{"compound": "Sn3PtS2Se6", "system": "2D form", "method": "TPSS", "remark": "doubtful: it includes the strain energy of another functional's geometry", "E_form [eV/atom]": -0.40}